First-principles data

Calculations on the (100) surface of R-Nb2O5 (C2/m) (6.5 Å film) with PBEsol (remark: doubtful: it includes the strain energy of another functional's geometry) yield a specific surface energy of 0.81 J m⁻².

With PBEsol, we obtain for Ta2W2CN3(100) surface (Imm2) (5.8 Å film) a specific surface energy of 3.24 J m⁻².

Calculations on α-Nb2C(100) surface (Pnma) (10.9 Å film) with r2SCAN yield a specific surface energy of 3.29 J m⁻².

Calculations on ordered Hf0.5Ti0.5N(110) surface (P4/mmm) (8.8 Å film) with BLYP (remark: doubtful: it includes the strain energy of another functional's geometry) yield a specific surface energy of 0.93 J m⁻².

With LDA, we obtain for Heusler LiIrGa2(110) surface (8.5 Å film) (remark: doubtful: it includes the strain energy of another functional's geometry) a specific surface energy of 1.30 J m⁻².

With PW91, we obtain for the (110) surface of HfTiO4 (I41md) (4.7 Å film) (remark: doubtful: it includes the strain energy of another functional's geometry) a specific surface energy of 0.94 J m⁻².

With MEAM (force field), we obtain for CoPd(001) surface (C2/m) (13.1 Å film) a specific surface energy of 2.03 J m⁻².

Calculations on the (0001) surface of A-type Y2O3 (P-3m1) (5.9 Å film) with PBE yield a specific surface energy of 0.71 J m⁻². Experimentally, Y2O3 (cubic, Ia-3) has a mean surface energy of 1.66 J/m² (surface enthalpy).

Calculations on TiTaRuCo(110) surface (P4mm) (4.3 Å film) with PBEsol yield a specific surface energy of 2.26 J m⁻².

With SevenNet-l3i5 (machine-learned potential), we obtain for rhombohedral perovskite BiAlO3(11-20) surface (5.4 Å film) a specific surface energy of 0.74 J m⁻².

With SevenNet-l3i5 (machine-learned potential), we obtain for YNbO4(001) surface (P2/c) (10.6 Å film) a specific surface energy of 0.80 J m⁻².

Calculations on the (11-20) surface of GaAl3Sb4 (R3m) (6.5 Å film) with r2SCAN+D3(BJ) (remark: doubtful: it includes the strain energy of another functional's geometry) yield a specific surface energy of 0.78 J m⁻².

With PBE, we obtain for RbCd4As3(11-20) surface (R-3m) (4.5 Å film) (remark: doubtful: it includes the strain energy of another functional's geometry) a specific surface energy of 0.40 J m⁻².

With PBE, we obtain for the (11-20) surface of WC-type NbN (P-6m2) (8.8 Å film) (remark: doubtful: it includes the strain energy of another functional's geometry) a specific surface energy of 2.90 J m⁻².

Calculations on InGa2P3(110) surface (Cmc2_1) (11.7 Å film) with PBEsol+D3 (remark: doubtful: it includes the strain energy of another functional's geometry) yield a specific surface energy of 0.85 J m⁻².

With PBEsol, we obtain for Cu5Zn(10-10) surface (P-3m1) (8.8 Å film) a specific surface energy of 1.61 J m⁻².

Calculations on ZrTa2C3(001) surface (Immm) (19.3 Å film) with PET-OMat-S (machine-learned potential) yield a specific surface energy of 3.40 J m⁻².

With PET-MAD-S 1.6 (machine-learned potential), we obtain for CoAlO3(11-20) surface (R-3) (7.2 Å film) a specific surface energy of 2.30 J m⁻².

With SevenNet-0 (machine-learned potential), we obtain for the (110) surface of VTaC2 (P4/mmm) (8.7 Å film) a specific surface energy of 1.33 J m⁻².

Calculations on the (100) surface of CoNiSi4 (Pmmn) (3.8 Å film) with PBE yield a specific surface energy of 1.45 J m⁻².

With LDA, we obtain for the (100) surface of BiYO2Te (I4mm) (7.8 Å film) a specific surface energy of 0.92 J m⁻².

Calculations on the (11-20) surface of Cd2Zn3Se2Te3 (R3m) (4.4 Å film) with MACE-MPA-0 (machine-learned potential) yield a specific surface energy of 0.15 J m⁻².

Calculations on the (100) surface of In3GaTe4 (I-42m) (12.4 Å film) with PBEsol yield a specific surface energy of 0.21 J m⁻².

With PBEsol, we obtain for beta-CsCrCl3(010) surface (10.7 Å film) (remark: not the ground state) a specific surface energy of 0.16 J m⁻².

Calculations on the (11-20) surface of CdZn4Se5 (R3m) (8.1 Å film) with PBEsol+U (remark: doubtful: it includes the strain energy of another functional's geometry) yield a specific surface energy of 0.36 J m⁻².

Calculations on CoNiSi2(010) surface (Pmc2_1) (11.5 Å film) with PBEsol yield a specific surface energy of 3.30 J m⁻².

With MACE-MPA-0 (machine-learned potential), we obtain for the (100) surface of Y2Sc3N5 (C2/m) (19.0 Å film) a specific surface energy of 2.50 J m⁻².

Calculations on the (0001) surface of α-quartz SiO2 (P3121) (7.3 Å film) with SevenNet-l3i5+D3(BJ) (machine-learned potential) yield a specific surface energy of 2.41 J m⁻². Experiment gives SiO2 (quartz, P3121) a mean surface energy of 0.78 J/m² (powder).

With PBEsol, we obtain for FeB-type TiSi(001) surface (Pnma) (5.0 Å film) a specific surface energy of 2.64 J m⁻².

Calculations on Zr2Ag(001) surface (I4/mmm) (17.9 Å film) with r2SCAN yield a specific surface energy of 2.46 J m⁻².

Calculations on Hf3ZrCN(010) surface (Amm2) (15.1 Å film) with PBEsol yield a specific surface energy of 2.28 J m⁻².

Calculations on ZrWGe2Si2(010) surface (Amm2) (9.5 Å film) with PBE yield a specific surface energy of 1.45 J m⁻².